| compound | system | theory | remark | reaction energy (from the separated reactants to the adsorbed products) [eV] | reaction energy (from the separated reactants to the separated products) [eV] | desorption energy of the gaseous product [eV] |
|---|---|---|---|---|---|---|
| dehydrated a-SiO2 (1.4 free OH nm⁻², strained and exposed Si) | reaction O-H* + Ge2H6 → O-GeH3* + GeH4, A = 1.45 nm² per cell | r2SCAN+rVV10 | not checked against measurements; one patch of a glass that a learned potential made; the slab has a lower form | -0.33 | -0.05 | 0.28 |